DFT results

## cesium hexafluoroplatinate(IV) [Fm-3m, #225], O_F center, dopant: O, 16.7%
PBE results
total spin magnetic moment of the cell: 1 μB
largest single-site spin moment (m_max): 0.662 μB